DFT results

hexagonal YCO3F (P-62m, #189) was studied in r2SCAN+D3(BJ)-ATM, where its volume equals 10.7 Å³/atom.

Within r2SCAN, Ti5Te (Cmmm) is found to have a volume of 17.7 Å³/atom.

Within HSE06, tetragonal Bi2VSbO8 (I-4, #82) (under an applied pressure of 10 GPa) is found to have a volume of 12.3 Å³/atom.

half-Heusler HfIrAs was studied in PBEsol, where its volume equals 18.7 Å³/atom.

trigonal InGaBi2 (P3m1, #156) was studied in AM05, where its volume equals 35.3 Å³/atom.

Within r2SCAN50, ZnGa2Te4 (P-42m) is found to have a volume of 29.8 Å³/atom.

orthorhombic Pb2SeS3 (Fmm2, #42) was studied in TPSS, where its volume equals 24.5 Å³/atom.

hexagonal antiperovskite Ba3NSb was studied in rev-vdW-DF2, where its volume equals 34.0 Å³/atom.

orthorhombic V3Mn (Cmmm, #65) was studied in r2SCAN, where its volume equals 12.4 Å³/atom.

Within PBEsol, rhombohedral Ta2W3Ti2 (R-3m, #166) is found to have a volume of 16.2 Å³/atom.

Within mBEEF, rhombohedral Sr4As2BrI (R-3m, #166) is found to have a volume of 35.6 Å³/atom.

Within LDA, orthorhombic Mg4STe3 (Amm2, #38) is found to have a volume of 29.4 Å³/atom.

tetragonal TiGeO4 (I-4m2, #119) (-1.2% (110) biaxial strain) was studied in rigid-ion Morse (force field), where its volume equals 10.6 Å³/atom.

Within rev-vdW-DF2, LaHfPt2Ge2 (P-3m1) is found to have a volume of 19.9 Å³/atom.

rhombohedral Cd5SeTe4 (R3m, #160) (-2% (0001) biaxial strain) was studied in r2SCAN0, where its volume equals 32.7 Å³/atom.

tetragonal Ba10CaLa (I4/mmm, #139) (-2% (100) biaxial strain) was studied in r2SCAN, where its volume equals 57.9 Å³/atom.